r2SCAN+rVV10//rev-vdW-DF2 gives the surface reaction SiH₃Cl_ad → SiH₂Cl_ad + H_ad on Si-terminated NiSi₂(111) in the presence of 15.6 coadsorbed Ni per nm² (surface cell area 1.15 nm²) (remark: the same calculation in rev-vdW-DF2 missed its lab check on clean surfaces' barriers) a forward barrier E_a,fwd, referenced to the adsorbed reactant of 0.14 eV, an E_a,rev (from separately adsorbed products) of 0.34 eV and a transition-state energy referenced to the vapour-phase reactant of -2.04 eV.
RPBE on r2SCAN geometries gives Hf_Zr in a-Zr₄₁Si₁₁N₄₈ (arithmetic mean over sites) (remark: not checked against measurements; a learned potential made the glass) a substitution energy relative to bulk Hf and bulk Zr of -0.05 eV.
DFT (r2SCAN) gives an O atom (bonded to 2 In and 1 Ga; 3.81 Å from the defect) at interstitial H (charge -1; as a hydroxyl; nearest metals Ga at 2.4 Å, In at 2.5 Å, In at 2.6 Å, In at 2.6 Å and In at 2.9 Å) in amorphous indium gallium oxide with an atomic In:Ga ratio of 2:1 (remark: such values missed their lab check; a learned potential made the glass; it may ionize in a larger cell; metals trap two of the electrons, and in HSE06 such forms are almost never as stable as charge +1) a ¹⁷O quadrupole coupling C_Q (eQV_zz/h) of 4.79 MHz and a quadrupolar asymmetry of 0.24.
LAK on r2SCAN geometries predicts that an In atom (bonded to 5 O; to 6 O without the defect; 2.44 Å from the defect) at an O vacancy holding one H (charge +1; as H on metal; the missing O was bonded to 1 In and 3 Zn; nearest metals Zn at 1.8 Å, Zn at 1.8 Å, Zn at 2.0 Å, In at 2.4 Å and Ga at 3.6 Å) in amorphous multicomponent oxide with In, Ga and Zn cations in a mole ratio of 1:1:4 (remark: such values missed their lab check, which had only other elements; a learned potential made the glass) has a C_Q(¹¹⁵In) of -217 MHz.
hybrid DFT (HSE06) gives monoclinic (P21/c) HfO2 with Y on 6.25% of the cation sites and H on 3.12% of the anion sites (stress-free, one quasi-random Hf30Y2O62H2 cell) (remark: not checked against measurements) a one third of the trace of the optical dielectric tensor of 4.24.
HSE06 on r2SCAN geometries predicts that Ga-doped wurtzite CdSe (P6₃mc) with Ga on 2.78% of the Cd sites (4.9×10²⁰ cm⁻³) (periodic dopant array, charge state q = 0, cell fixed to the undoped r2SCAN+rVV10 lattice, no SOC) (remark: not checked against measurements) has a carrier group velocity at the Fermi surface divided by that of the pristine host band, corrected for the array's zone folding of 0.98, an unfolded spectral weight at the Fermi level of 83 %, a Ga contribution to the band at the Fermi level of 8.8 % and a fraction of the band on the replaced host atom prior to doping, at the Fermi surface of 1.3 %.
r2SCAN on PBEsol geometries predicts that ruthenium atoms randomly occupying titanium lattice sites in TiN (Fm3̄m, cubic) (concentration 6% on the titanium sublattice, 2.9 per 100 sites overall) has an approx. Ti share of PDOS(E_F) of 84 %, an approx. N share of PDOS(E_F) of 11 % and an approx. Ru share of PDOS(E_F) of 5 %.
PBE0-D3(BJ) on r2SCAN+rVV10 geometries predicts that the reaction Al-N + H2S → Al-SH + H-N of one molecule with one Al-N bond in AlN with an amorphous structure (attack at the Al of one AlN4 unit, 1.87 Å bond taken as typical, leaving N shared by 3 Al at 110° and 114° to this bond) (remark: the same calculation in r2SCAN+rVV10 missed its lab check on reaction energies; a learned potential made the glass; other bonds change too; the search is unsure in glasses with a metal; the molecule falls apart with no barrier; the attacked bond doesn't fully break) has an energy of reaction from the separated gas molecule and glass, negative when energetically favored of 2.82 eV.